## monoclinic Mo5V (space group C2/m)
r²SCAN results
mean bond length between the V site and its 8 nearest neighbours: 2.696 Å